Computed values

r2SCAN predicts that an excess Mo atom in non-crystalline Al2O3 (charge state +4, ground-state site in each structural model, averaged over models) (remark: a learned potential made the glass) has a Bader charge of Mo of 2.26 e and a net spin moment of 2 μB. rev-vdW-DF2 predicts that the reaction Mo(CH3NCH2)(N(CH3)2)* → Mo(N(CH3)2)* + CH3NCH2* on Mo/N-terminated β-Mo2N(001) (remark: this method missed its lab check; the saddle has no imaginary mode on a rigid slab) has an activation barrier from the adsorbed reactant of 1.31 eV. LAK + Boltzmann transport with a constant mean free path gives BiRe2O6 (space group #15) (r²SCAN geometry, b < c < a setting) (remark: the same calculation in r2SCAN missed its lab check; so anisotropic that a polycrystal's value can lie far from the mean) an ordinary weak-field Hall coefficient at 295 K (negative if electron-like) (averaged over directions) of -7.95 ×10⁻¹⁰ m³/C. r2SCAN-D4//ωB97X-D3(BJ) gives Nb–F bond scission on electron attachment to gas-phase NbF giving Nb⁻ and neutral F (remark: not checked against measurements; an atom's spin-orbit lowering may be too small) a thermochemical threshold energy at 0 K of 5.37 eV. PBEsol ΔSCF on r2SCAN+rVV10 geometries gives a surface Ti atom (bonded to 5 N, and to O of the adsorbate; 0.1 Å below the adsorbate-free surface's top heavy atom) beside intact adsorbed iPrOH on bare TiN(100) (coverage 0.86 per nm²) (remark: its lab check passed, but had no case like this; its calibration, in a metal, may not carry over) a core-level Ti 2p3/2 binding energy (from the Fermi level, calibrated to one measured line) of 454.89 eV. r2SCAN predicts that an O atom (bonded to 2 In and 2 Ga; 2.80 Å from the defect) at interstitial H (charge -1; as H on metal; nearest metals Ga at 1.6 Å, Ga at 2.0 Å, Ga at 2.8 Å, In at 3.2 Å and In at 3.2 Å) in amorphous In-Ga oxide (In:Ga = 1:1) (remark: such values missed their lab check; a learned potential made the glass; usually not the lowest form at this charge) has a quadrupole coupling C_Q of ¹⁷O of 3.19 MHz and a field-gradient asymmetry η of 0.09. DD-PBE0 + transition-state theory with r2SCAN prefactors gives interstitial H in amorphous In-Ga oxide (In:Ga = 1:5) (180-atom sample no. 2) (remark: a learned potential made the glass; the activation energy is too high, to judge by measurements) a log10 of the defect's diffusivity in cm²/s (charge +1, at 100 °C) of -19.0, a log10 of the defect's diffusivity in cm²/s (charge +1, at 200 °C) of -15.5, a log10 of the defect's diffusivity in cm²/s (charge +1, at 300 °C) of -13.3 and a log10 of the defect's diffusivity in cm²/s (charge +1, at 400 °C) of -11.7. RPBE predicts that the Ni adatom on Si-terminated fluorite NiSi2(111) (lowest-energy termination, no surface reconstruction) (remark: not checked against measurements; which defect holds an off-stoichiometry is unsure; this ideal face wouldn't be stable in equilibrium) has an effective formation energy (against the bulk, stoichiometric crystal at 300 °C) of 0.98 eV. CCSD(T)//ωB97X-D3(BJ) gives the gas-phase ligand exchange TiCpCl3 + Si2H6 → TiHCpCl2 + SiH3SiH2Cl (remark: not checked against measurements) a reaction enthalpy at 298 K of 67.9 kJ/mol. B2GP-PLYP-D3(BJ)//ωB97X-D3(BJ) gives the gas-phase dissociative ionization e⁻ + GeCl(NMe2)2 → Ge(NMe2)2⁺ + Cl + 2 e⁻ (remark: not checked against measurements) a thermochemical threshold energy at 0 K of 9.52 eV. r2SCAN gives an H atom (of a hydroxyl; nearest O at 0.975 and 2.21 Å; its O has Zn at 2.08 Å (which has 5 O), Zn at 2.11 Å (4 O), In at 2.19 Å (5 O)) at interstitial H (charge +1; as a hydroxyl; nearest metals Zn at 2.5 Å, Zn at 2.5 Å, In at 2.7 Å, Ga at 3.0 Å and Ga at 3.0 Å) in amorphous InGaZnO4 (cooled at 270 K/ps) (remark: such values missed their lab check, which had only other elements; a learned potential made the glass) a quadrupole coupling C_Q of ²H of 0.269 MHz and a field-gradient asymmetry η of 0.04. transition-state theory on rev-vdW-DF2//r2SCAN+rVV10 gives the reaction O-H* + Ru(EtCp)(dmpd) → O-Ru(EtCp)* + Hdmpd (Ru(EtCp)(dmpd) = (2,4-dimethylpentadienyl)(ethylcyclopentadienyl)ruthenium) on non-crystalline HfO2 with 6.7 surface OH groups per square nanometer (surface cell area 1.19 nm², p = 10 Pa) (remark: this method missed its lab check on sticking probabilities; one patch of a glass that a learned potential made) a log10 of the net rate per site in s⁻¹, ignoring competing reactions (150 °C) of -4.6, a log10 of the net rate per site in s⁻¹, ignoring competing reactions (250 °C) of -4.1, a log10 of the net rate per site in s⁻¹, ignoring competing reactions (350 °C) of -3.8 and a log10 of the net rate per site in s⁻¹, ignoring competing reactions (450 °C) of -3.6.